Simulation summary

At the r2SCAN+rVV10 level, a (041)-oriented surface of PaTe$_5$ in Cmcm, orthorhombic shows a workfunction of 4.81 eV. At the DFT-r2SCAN level, a (110)-oriented surface of RuAl$_3$ in Pm-3m, cubic shows a workfunction of 4.38 eV. According to DFT-PBEsol, a (001)-oriented surface of ScTiRu$_2$ in P4/mmm, tetragonal has a workfunction of 2.79 eV. At the DFT-r2SCAN level, a (10-14)-oriented surface of ScMoC$_2$ in R-3m, rhombohedral shows a workfunction of 3.90 eV. According to r2SCAN+rVV10, the (10-17) surface of Lu2AsTe in R-3m has a workfunction of 3.54 eV. At the DFT-r2SCAN level, a (210)-oriented surface of LiNi$_2$Al in Fm-3m, cubic shows a workfunction of 3.86 eV. According to DFT-r2SCAN, the (0001) surface of CaY3O2N2 in R-3m has a workfunction of 3.46 eV. At the DFT-r2SCAN level, a (131)-oriented surface of Ti$_6$C$_5$ in C2/m, monoclinic shows a workfunction of 3.95 eV. At the DFT-r2SCAN level, a (210)-oriented surface of Mg$_2$Ga in Pnma, orthorhombic shows a workfunction of 3.81 eV. At the DFT-r2SCAN level, a (10-14)-oriented surface of O3-lithium titanium disulfide shows a workfunction of 4.13 eV. According to DFT-r2SCAN, a (21-30)-oriented surface of BaHg$_5$ in P6/mmm, hexagonal has a workfunction of 3.60 eV. According to r2SCAN+rVV10, a (0001)-oriented surface of AuSn$_2$ in P-3m1, trigonal has a workfunction of 4.26 eV. At the DFT-r2SCAN level, a (010)-oriented surface of K$_5$Te in Pmmn, orthorhombic shows a workfunction of 2.35 eV. At the DFT-PBEsol level, a (113)-oriented surface of Sc$_2$Al$_5$Si in P4/mmm, tetragonal shows a workfunction of 4.10 eV. According to r2SCAN+rVV10, a (010)-oriented surface of Sr$_3$Ir in Cmcm, orthorhombic has a workfunction of 2.88 eV. At the DFT-r2SCAN level, a (10-10)-oriented surface of ditungsten nitride (W$_2$N) in P6$_3$/mmc, hexagonal shows a workfunction of 4.88 eV. At the r2SCAN+rVV10 level, a (111)-oriented surface of BiTh$_2$Te$_3$ in P-4m2, tetragonal shows a workfunction of 3.58 eV. According to DFT-r2SCAN, the (013) surface of TaNiIr in Pnma (no spin) has a workfunction of 4.86 eV. According to DFT-r2SCAN, a (01-12)-oriented surface of MgWC$_2$ in R-3m, rhombohedral has a workfunction of 4.69 eV. At the DFT-r2SCAN level, a (111)-oriented surface of Sc$_6$Al$_2$N in Fm-3m, cubic shows a workfunction of 3.83 eV. At the DFT-PBEsol level, a (331)-oriented surface of TiW in Fd-3m, cubic shows a workfunction of 4.02 eV. At the DFT-r2SCAN level, a (110)-oriented Au1 La5 Te4 surface in I4/mmm, no. 139 shows a workfunction of 2.83 eV. According to DFT-r2SCAN, a (10-11)-oriented surface of ZrNb$_8$ in P-31m, trigonal has a workfunction of 3.95 eV. At the DFT-r2SCAN level, a (10-11)-oriented surface of CoGa$_4$ in R-3m, rhombohedral (non-spin-polarized) shows a workfunction of 4.41 eV. At the DFT-r2SCAN level, a (111)-oriented surface of WMo$_2$Tc$_3$Al in P4/nmm, tetragonal shows a workfunction of 4.50 eV. According to DFT-r2SCAN, a (311)-oriented surface of OsIrAl$_2$ in Fm-3m, cubic has a workfunction of 4.59 eV. At the r2SCAN+rVV10 level, a (011)-oriented surface of Pt$_3$Zn$_2$Ga in Pmmm, orthorhombic shows a workfunction of 5.02 eV. At the DFT-r2SCAN level, the (010) surface of Fe2Sn3Sb in Fmm2 shows a workfunction of 4.45 eV. According to DFT-r2SCAN, a (100)-oriented surface of Ag$_2$Hg in Immm, orthorhombic has a workfunction of 4.26 eV. According to r2SCAN+rVV10, a (11-20)-oriented surface of InPbBi in P6$_3$mc, hexagonal has a workfunction of 3.89 eV. According to DFT-PBEsol, a (10-1)-oriented surface of CuNi$_5$S$_4$ in C2, monoclinic (non-spin-polarized) has a workfunction of 5.17 eV. At the DFT-r2SCAN level, the (331) surface of VWTc2 in Fm-3m shows a workfunction of 4.45 eV.